Computed values

reaction Cu(acac)2(g) + 2/7 (CH3)3CNH2(g) → Cu(s) + 2 CH3CHO(g) + 16/7 CH3CCH(g) + 2/7 CO(g) + 2/7 NO(g) + 5/7 O2(g), acac: acetylacetonate by ωB97M-V with measured sublimation enthalpies (remark: this method missed its lab check) -> reaction enthalpy at 298 K 8.57 eV